Calculated properties

clean (110) facet of W, MoCl5 adsorbed on a full inhibitor layer of (dimethylamino)dimethyl(octyl)silane (bound by SiMe2(nOct)(NMe2) → SiC11H26N* + CH3*; 1.3 per nm²), less one molecule per cell,, 1.48 nm² cell by transition-state theory on rev-vdW-DF2//r2SCAN+rVV10 (remark: not checked against measurements; the inhibitors move aside, over an unknown barrier; with estimated vibrations) → Arrhenius activation energy of molecular desorption (400 °C) 6.25 eV, log10 of the rate constant of molecular desorption in s⁻¹ (250 °C) -41.6, log10 of the rate constant of molecular desorption in s⁻¹ (400 °C) -28.1, log10 of the rate constant of molecular desorption in s⁻¹ (550 °C) -19.6
outward H diffusion at Cu(111), the most weakly bound atom of an adsorbed layer of 9.9 H atoms/nm² (5 per cell), with the others left on the surface, from its most stable site up to 2.15 Å deep to that on the surface by rev-vdW-DF2 (remark: not checked against measurements; the saddle leads to a state with another adatom moved) → overall barrier (without zero-point energy) 0.21 eV, zero-point correction to the barrier 0.06 eV, rate prefactor (300 °C) 7e+12 s⁻¹
bare amorphous InGaZnO4, Cl atom (bonded to Zn, and to Zn of the surface) of intact adsorbed ZnCl2, coverage 0.86 per nm² by r2SCAN on r2SCAN+rVV10 geometries (remark: one small patch, and a learned potential made the glass) → Bader charge of Cl (ground state) -0.57 e, Bader charge of Cl (with the core hole, counting its charge) 0.09 e, adsorbate's gain of Bader electrons with the core hole (which overstates the charge transfer) 0.28
amorphous HfO2 with a surface OH density of 6.7 nm⁻², surface Hf atom (bonded to 6 O, and to N of the adsorbate; 3.0 Å below the adsorbate-free surface's top heavy atom) beside reacted Hf(NMe2)4 (turned into C8H25HfN4 (with H from the slab, on Hf and O)), coverage 0.84 per nm² by r2SCAN on r2SCAN+rVV10 geometries (remark: one small patch, and a learned potential made the glass; other products may be lower) → Bader charge of Hf (ground state) 2.65 e, Bader charge of Hf (with the core hole, counting its charge) 2.77 e
amorphous SiO2 of ordinary density, built by bond switching, one CO2 molecule, at one cell's lowest site, centred 2.85 Å from the nearest atom of the undisturbed glass, closest contact C to O 2.87 Å, at rest by r2SCAN+rVV10 (remark: the glass is a bond-switching model) → harmonic wavenumber of the guest with the glass held still (highest mode) 2400 cm-1, harmonic wavenumber of the guest with the glass held still (2nd highest mode) 1350 cm-1, harmonic wavenumber of the guest with the glass held still (3rd highest mode) 640 cm-1, harmonic wavenumber of the guest with the glass held still (4th highest mode) 630 cm-1, harmonic wavenumber of the guest with the glass held still (5th highest mode) 130 cm-1, harmonic wavenumber of the guest with the glass held still (6th highest mode) 90 cm-1
reaction MoF2* + H* → MoF* + HF* on the Mo(110) surface by rev-vdW-DF2 (remark: this method puts whole depositions too far uphill) → reaction energy (each species adsorbed separately) 1.98 eV
aqueous Ge–H oxidation reaction between CH3C(O)OOH and the Ge(GeH3)3-H cluster model of Ge, 3 further explicit waters, etchant at 1 mol/L, one-step oxidation by r2SCAN-D4/SMD//B3LYP-D4 (remark: this method missed its lab check; B3LYP-D4 and ωB97M-V disagree, so the saddle may be misplaced; ωB97M-V's barriers for Ge and SiGe are far above those from measured etch rates) → Gibbs energy barrier at 25 °C (largest rise from the reactants or any minimum reached first) 58.3 kJ/mol, log10 of the Eyring rate per bond in s⁻¹ (25 °C, 1 mol/L of etchant) 2.6
a-Si3N4 with an areal density of 4.3 per nm² for NH2 and 4.3 per nm² for NH, reaction [C4H10O3Si]H* + HfCp(NMe2)3 → [C4H10O3Si]Hf(C5H5)(NMe2)2* + HNMe2 (HfCp(NMe2)3 = (cyclopentadienyl)tris(dimethylamido)hafnium) at a full inhibitor layer of butyltrihydroxysilane (bound by Si(nBu)(OH)3 + NH2* → SiC4H11O3* + NH3; 3.4 per nm²), 1.16 nm² cell by optB88-vdW//r2SCAN+rVV10 (remark: not checked against measurements; its edge-sharing tetrahedra may be unusually reactive; one patch of a glass that a learned potential made; the slab has a lower form) → reaction energy (from the separated reactants to the adsorbed products) -0.56 eV
gaseous SiHMe2Cl, name: chlorodimethylsilane by ωB97M-V without VV10//ωB97X-D3(BJ) → dipole moment 2.08 D
α-Al2O3 [R-3c], Rh on Al's site by DFT (r2SCAN) → distance from the Rh atom to its nearest neighbour, O (charge +3) 1.89 Å, displacement of the Rh atom from the lattice site (charge +3) 0.08 Å, distance from the Rh atom to its nearest neighbour, O (charge +2) 1.92 Å, displacement of the Rh atom from the lattice site (charge +2) 0.07 Å, distance from the Rh atom to its nearest neighbour, O (charge +1) 1.95 Å, displacement of the Rh atom from the lattice site (charge +1) 0.05 Å
gas-phase dissociation AlH2(nPr)⁺ → AlH(nPr)⁺ + H by ωB97M-V//ωB97X-D3(BJ) (remark: not checked against measurements) → dissociation energy at 0 K 1.02 eV
H2O on Si-terminated CoSi2(111) by RPBE//rev-vdW-DF2 (remark: the same calculation in rev-vdW-DF2 missed its lab check) → adsorption energy (negative if bound) -0.02 eV
O interstitial in amorphous In-Ga-Zn-O (In:Ga:Zn = 1:3:2), charge 0, as a peroxide ion, with O bonded to Ga at 1.87 Å, Zn at 2.05 Å, and O bonded to Zn at 2.07 Å, In at 2.14 Å by DFT (r2SCAN) (remark: a learned potential made the glass) → O-O bond length 1.469 Å, highest harmonic wavenumber of the defect's atoms, with the host held 905 cm-1, mean Bader charge of that O -0.71 e
clean Si0.75Ge0.25(001)-2×1, strained to the lattice of Si (−1.0%), reaction AsH3(g) → AsH2* + H* (dissociative adsorption) at the two atoms of one dimer (bare Ge and bare Ge), 2.36 nm² cell by HSE06-D3(BJ)//r2SCAN+rVV10 (remark: r2SCAN+rVV10 missed its lab check on barriers; one random arrangement of the alloy) → transition-state energy (relative to the separated reactants) -0.18 eV, reverse barrier 1.70 eV
aqueous-phase reaction between H2O and SiH(OH)(PH2)(SiH3) forming Si(OH)2(PH2)(SiH3) and H2, undissociated molecules at 1 mol/L in pure water, no explicit solvent by LC-ωPBE-D3(BJ)/SMD//B3LYP-D4 (remark: checked against only a few measurements) → Gibbs energy of reaction at 25 °C -75.1 kJ/mol
amorphous In-Ga-Zn oxide (In:Ga:Zn = 5:1:3), O atom (bonded to 3 In and 1 Zn; to 3 In without the defect; 3.58 Å from the defect) at interstitial H (charge -1; as H on metal; nearest metals Zn at 1.7 Å, In at 1.9 Å, In at 2.9 Å, Zn at 3.1 Å and In at 3.5 Å) by LAK on r2SCAN geometries (remark: such values missed their lab check; a learned potential made the glass; usually not the lowest form at this charge; includes a lasting rearrangement of the glass) → quadrupole coupling C_Q of ¹⁷O 3.26 MHz
hydroxylated monoclinic ZrO2(-111), with 4.5 bridging OH per nm², reaction O-H* + MoCl5 → O-MoCl4* + HCl at a full inhibitor layer of acetic acid (bound by AcOH + OH* → C2H3O2* + H2O; 4.5 per nm²), less one molecule per cell,, 1.33 nm² cell, gas at 10 Pa by transition-state theory on rev-vdW-DF2//r2SCAN+rVV10 (remark: not checked against measurements; an unconfirmed saddle; with estimated vibrations) → Arrhenius activation energy of the reaction from the adsorbed state (400 °C) 0.74 eV, log10 of the rate constant of the reaction from the adsorbed state in s⁻¹ (400 °C) 8.1, log10 of the reverse rate constant in s⁻¹ (400 °C) 5.8, log10 of the reaction probability per collision (400 °C) -4.4
a-InGaZnO (In:Ga:Zn = 5:1:6), O atom (neighbours Zn at 2.05 Å (which has 4 O), In at 2.09 Å (5 O), In at 2.19 Å (4 O); 2.15 Å from the defect) at an O vacancy (charge +1; the missing O was bonded to 4 In; nearest metals In at 1.7 Å, In at 2.2 Å, In at 2.3 Å, In at 2.4 Å and Zn at 3.7 Å) by DFT (r2SCAN) (remark: a learned potential made the glass; it may ionize in a larger cell; this form is never the stable one in HSE06) → net s spin on the atom (in its PAW sphere) 0.009 electrons, net p spin on the atom (in its PAW sphere) 0.047 electrons
reaction Ru(C2H5)Cp(CO)2* → Ru(C2H5)Cp(CO)* + CO* on Ru(0001) precovered with 3.8 NH per nm², 1.59 nm² cell by RPBE//rev-vdW-DF2 → energy of the transition state relative to the gas-phase reactant 0.61 eV, energy of the transition state less that on the clean surface, both relative to the gas 0.90 eV
a-InGaZnO (In:Ga:Zn = 1:3:6), Zn atom (bonded to 4 O; 3.75 Å from the defect) at an O vacancy (charge +2; the missing O was bonded to 1 Ga and 3 Zn; nearest metals Zn at 2.1 Å, Ga at 2.3 Å, Zn at 2.5 Å, Zn at 2.6 Å and Zn at 3.1 Å) by DFT (r2SCAN) (remark: not checked against measurements; a learned potential made the glass; includes a lasting rearrangement of the glass; without the cell's charged background, about 0.2 eV higher per unit of positive charge; with the core hole its sign may differ) → initial-state Zn 1s binding-energy shift (relative to its element's mean in the defect-free film) 0.38 eV, initial-state Zn 1s binding-energy shift (relative to the same atom without the defect) -0.21 eV
OH-terminated amorphous TiO2 (4.1 OH nm⁻²), reaction O-[C5H13O2Si]* + HfCl4 → O-HfCl3* + [C5H13O2Si]Cl* at a full inhibitor layer of trimethoxy(propyl)silane (bound by Si(nPr)(OMe)3 + H* → SiC5H13O2* + CH4O; 2.0 per nm²), 1.46 nm² cell, gas at 10 Pa by transition-state theory on ωB97M-V//r2SCAN+rVV10 (remark: not checked against measurements; from a constrained structure, not a true saddle; one patch of a glass that a learned potential made; the product can fall back, so it assumes a further step that takes 1 s; the top may be a constrained point on the way into the layer; with estimated vibrations) → log10 of the net rate per site in s⁻¹, ignoring competing reactions (150 °C) -11.9, log10 of the net rate per site in s⁻¹, ignoring competing reactions (250 °C) -9.6, log10 of the net rate per site in s⁻¹, ignoring competing reactions (350 °C) -9.6
zinc-blende GaP [F-43m], F on P's site by DD-RSH-CAM → transition level above valence band (+2/0) 0.78 eV, transition level below conduction band (+2/0) 1.54 eV
halite-type ZnO with cadmium replacing 25% of the host cations, stress-free, one quasi-random Zn36Cd12O48 cell by DFT (r2SCAN) (remark: the same calculation in r2SCAN+rVV10 missed its lab check) → energy relative to the wurtzite phase 166.9 meV per formula unit
magnesia [Fm-3m], Y_Mg, charge +1, no free-carrier scattering by HSE06 (partly with r2SCAN force constants) + T-matrix and Boltzmann transport (remark: the same calculation in r2SCAN missed its lab check on dopants that give free carriers; the defect's scattering is probably a little low) → threshold defect concentration (lowering the lattice thermal conductivity at 300 K by 10%) 2.4e+19 cm⁻³, threshold defect concentration (lowering the lattice thermal conductivity at 300 K by 50%) 4.1e+20 cm⁻³